First-principles data

Zn3Hg4Te7 in #8 / DFT-LDA / calculated gap between filled and empty levels: 0.000 eV
rhombohedral bismuth iron oxide in #161, point defect As_O, 1 in 18 / GGA-PBEsol / calculated gap between filled and empty levels: 0.114 eV